Task: estimate the HSE06@PBE result for ZnSn2MgO4 (P4/nmm).
Answer: calculated minimum vertical band gap 2.288 eV

Q: What does HSE06@PBE give for Zn7MgS8 (P3m1) (biaxially strained by +3% in the (0001) plane)?
A: The calculated minimum vertical band gap is 3.025 eV.

Task: estimate the GGA-PBEsol result for ilmenite-type manganese(II) titanate (+1% uniaxial strain parallel to [0001]).
Answer: calculated minimum vertical band gap 1.248 eV

Task: estimate the MS2 result for a 2D sheet of PtSSe (biaxially strained in plane by -0.8%).
Answer: calculated minimum vertical band gap 1.970 eV

Q: What does GW (G0W0 from PBEsol) give for SnGe3O8 (P2) (+2% uniaxial strain parallel to [001])?
A: The calculated minimum vertical band gap is 3.141 eV.

Task: estimate the DFT-LDA result for MgCdSe2 (P3m1).
Answer: calculated minimum vertical band gap 1.271 eV

Task: estimate the r2SCAN+rVV10 result for Al5As4Sb (I-4m2) (-0.5% biaxial strain in the (001) plane).
Answer: calculated minimum vertical band gap 1.478 eV

Q: What does GW (G0W0 from PBE) give for GeSi3 (P3m1) (-0.8% uniaxial strain along [0001])?
A: The calculated minimum vertical band gap is 1.137 eV.